Compound, Symmetry, Theory, Formation energy from the elements [eV/atom]
ordered Pb2MgS1.5Se1.5, C2/m, r2SCAN, -0.92